Task: estimate the rev-vdW-DF2 result for a bilayer of GaSe-type Ga2SeTe (Te-Ga-Ga-Se from the bottom) on ZrSe2 in AbC CbbC stacking (site letters run upward, cations lowercase and anions uppercase, layers constrained to equal in-plane lattice constants) (remark: not checked against measurements; rough, as the gap is nearly or fully closed; sensitive to the choice of valence shells).
Answer: energy relative to AbC AccA stacking 85.02 meV per unit cell and vdW gap d_vdW (atomic plane to atomic plane) 3.819 Å